Computed values

| Formula | Symmetry | Case | Functional | Result |
|---|---|---|---|---|
| ZrSnSe2S2 | C2 | 1 + 1 superlattice | HSE06@PBE | theoretical bandgap 1.89 eV |
| TaNbN2 | Pmm2, no. 25 | 1 + 1 superlattice | DFT (r2SCAN) | density 10.95 g/cm^3; mean distance to the closest neighbouring atom 2.082 Å; a 2.912 Å; b-axis lattice constant 9.033 Å; unit cell dimension c 5.219 Å; mean nearest-neighbour (NN) distance of tantalum for a coordination number of 3 2.119 Å |
| Hf2Zn | I4/mmm | - | DFT (r2SCAN) | E_form -0.20 eV/atom |
| LaYN2 | P4/nmm, no. 129 | 2 + 2 superlattice | optB88-vdW | N(E) within ~0.4 eV of EF 0.093 states/eV per atom |